Simulation summary

crystal & system & theory & remark & result \\
\hline
otherwise clean Si$_{0.5}$Ge$_{0.5}$(001)-(2×1) strained to the Si lattice constant (−2.0%) & reaction H* + H* → H2(g) (recombinative desorption) at neighbouring atoms of two dimers in one row (Ge-H and Ge-H), A = 2.36 nm² per surface cell & transition-state theory on rev-vdW-DF2//r²SCAN+rVV10 & r2SCAN+rVV10 missed its lab check on barriers; a state with two lone dangling bonds may have a lower, spin-polarized form; one random arrangement of the alloy & log10 of the rate coefficient for crossing the barrier, in s⁻¹, at 400 °C 5.0; log10 of the rate coefficient for crossing the barrier, in s⁻¹, at 600 °C 6.9; log10 of the rate coefficient for crossing the barrier, in s⁻¹, at 800 °C 8.1; log10 of the rate coefficient for crossing the barrier, in s⁻¹, at 1000 °C 8.9 \\
bare monoclinic ZrO2(-111) & ligand transfer O* + Hacnac → O-H* + acnac* (acnac = 4-iminopent-2-en-2-olate), which hands acnac to a top Zr atom (originally bonded to 6 O), 1.33 nm² cell & transition-state theory on ωB97M-V//r²SCAN+rVV10 & not checked against measurements; the barrier may be largely the molecule's release from another site & log10(k/s⁻¹) from the adsorbed state at 150 °C 8.4; log10(k/s⁻¹) from the adsorbed state at 250 °C 9.2; log10(k/s⁻¹) from the adsorbed state at 350 °C 9.8 \\
clean Ge(001) 2×1 & reaction N (adatom) + Ge (top layer) → N (top layer) + Ge (adatom) (an adatom's exchange into the top layer), A = 2.56 nm² per surface cell & transition-state theory on r²SCAN+rVV10 & not checked against measurements & log10[k(300 °C)/s⁻¹], starting from an intermediate 9.2; log10[k(400 °C)/s⁻¹], starting from an intermediate 9.7; log10[k(500 °C)/s⁻¹], starting from an intermediate 10.1 \\
(110) face of silicon capped with chlorine atoms & reaction GeCl2(g) + Cl* → GeCl3* (insertion in a surface bond) at a surface Si atom, A = 1.25 nm² per surface cell & transition-state theory on HSE06-D3(BJ)//r²SCAN+rVV10 & not checked against measurements; includes the strain of a crowded layer & log10(k/s⁻¹) from the adsorbed state at 800 °C 2.1; log10(k/s⁻¹) from the adsorbed state at 1000 °C 3.6 \\
hydroxylated β-Ga$_{2}$O$_{3}$(010) with 5.8 terminal and 5.8 bridging OH/nm² & reaction (O)2GaMe* + H2O → (O)2Ga(OH)* + CH4 (co-reactant's ligand exchange; following O-H* + GaMe3 → O-GaMe2* + CH4 and then O-H* + O-GaMe2* → (O)2GaMe* + CH4; the grafted Ga is bonded to two O and two OH of the surface), A = 1.37 nm² per surface cell & transition-state theory on RPBE//r²SCAN+rVV10 & r2SCAN+rVV10 missed its lab check on barriers; a higher saddle may lie on the way; a lower path may exist; the barrier may be largely the molecule's release from another site & log10(k/s⁻¹) from the adsorbed state at 400 °C 2.6 \\
amorphous InGaZnO4 with 6.9 OH per nm² & reaction O-H* + O-W(NtBu)2(NMe2)* → (O)2W(NtBu)2* + HNMe2 (later ligand exchange; following O-H* + W(NtBu)2(NMe2)2 → O-W(NtBu)2(NMe2)* + HNMe2; the grafted W is bonded to one O and one OH of the surface), 1.16 nm² cell & transition-state theory on RPBE//r²SCAN+rVV10 & r2SCAN+rVV10 missed its lab check on barriers; one patch of a glass that a learned potential made & log10 of the rate coefficient for crossing the barrier, in s⁻¹, at 100 °C 0.1; log10 of the rate coefficient for crossing the barrier, in s⁻¹, at 200 °C 2.8; log10 of the rate coefficient for crossing the barrier, in s⁻¹, at 300 °C 4.5; log10 of the rate coefficient for crossing the barrier, in s⁻¹, at 400 °C 5.7 \\
clean tungsten (110) surface & reaction N2H4 → NHNH2* + H* (dissociative adsorption), A = 1.13 nm² per surface cell & transition-state theory on RPBE//r²SCAN+rVV10 & r2SCAN+rVV10 missed its lab check on barriers & log10(k/s⁻¹) from the adsorbed state at 100 °C 5.4; log10(k/s⁻¹) from the adsorbed state at 200 °C 7.0; log10(k/s⁻¹) from the adsorbed state at 300 °C 8.0; log10(k/s⁻¹) from the adsorbed state at 400 °C 8.7 \\
otherwise H-terminated 4H-SiC(0001) with bilayer steps & reaction CH3* + H* → CH2* + H2(g) (elimination from an adsorbed fragment; the group's H leaves with the other site's H, and its C atom bonds to that site) at an atom of a step's edge and a top atom bonded to it (C-CH3 and Si-H), A = 2.62 nm² per surface cell & transition-state theory on RPBE//r²SCAN+rVV10 & not checked against measurements & log10 of the rate coefficient for crossing the barrier, in s⁻¹, at 1100 °C 1.2; log10 of the rate coefficient for crossing the barrier, in s⁻¹, at 1350 °C 3.1; log10 of the rate coefficient for crossing the barrier, in s⁻¹, at 1600 °C 4.5 \\
otherwise clean GaAs(111)A-2×2 & reaction CH3* + H* → CH4(g) (recombinative desorption) at two bonded surface atoms (Ga-CH3 and As-H), A = 1.66 nm² per surface cell & transition-state theory on ωB97M-V//r²SCAN+rVV10 & r2SCAN+rVV10 missed its lab check on barriers; a higher saddle may lie on the way & log10 of the rate coefficient for crossing the barrier, in s⁻¹, at 400 °C 0.3; log10 of the rate coefficient for crossing the barrier, in s⁻¹, at 550 °C 2.6; log10 of the rate coefficient for crossing the barrier, in s⁻¹, at 700 °C 4.3 \\
H-covered AlN(000-1) & reaction H* + H* → H2(g) (recombinative desorption) at two neighbouring top atoms (N-H and N-H), H on three top atoms in four, 1.00 nm² cell & transition-state theory on HSE06-D3(BJ)//r²SCAN+rVV10 & r2SCAN+rVV10 missed its lab check on barriers; a spin crossing wasn't calculated; its electronic state is in doubt; the path was followed in a higher electronic state & log10 of the rate coefficient for crossing the barrier, in s⁻¹, at 1100 °C -5.5; log10 of the rate coefficient for crossing the barrier, in s⁻¹, at 1350 °C -2.3; log10 of the rate coefficient for crossing the barrier, in s⁻¹, at 1600 °C 0.0 \\
hydroxylated hexagonal-phase La$_{2}$O$_{3}$ (0001) (OH coverage = 10.0 nm⁻²) & reaction O-H* + O-HfCl3* → (O)2HfCl2* + HCl (later ligand exchange; following O-H* + HfCl4 → O-HfCl3* + HCl; the grafted Hf is bonded to one O and two OH of the surface), A = 1.20 nm² per surface cell & transition-state theory on HSE06-D3(BJ)//r²SCAN+rVV10 & r2SCAN+rVV10 missed its lab check on barriers; a lower path may exist; the products lie above the transition state; the saddle may be that of another motion & log10 of the rate coefficient for crossing the barrier, in s⁻¹, at 100 °C -9.0; log10 of the rate coefficient for crossing the barrier, in s⁻¹, at 200 °C -4.1; log10 of the rate coefficient for crossing the barrier, in s⁻¹, at 300 °C -0.9; log10 of the rate coefficient for crossing the barrier, in s⁻¹, at 400 °C 1.3 \\
α-cristobalite SiO2(101) with 4.9 single silanols per nm² & reaction O-SiMe3* + N2O → O-SiMe2(OMe)* + N2 (oxidant's insertion; following O-H* + SiMe3(NMe2) → O-SiMe3* + HNMe2; the grafted Si is bonded to one O of the surface), 1.63 nm² cell & transition-state theory on HSE06-D3(BJ)//r²SCAN+rVV10 & not checked against measurements & log10(k/s⁻¹) from the adsorbed state at 300 °C -13.4; log10(k/s⁻¹) from the adsorbed state at 400 °C -9.6 \\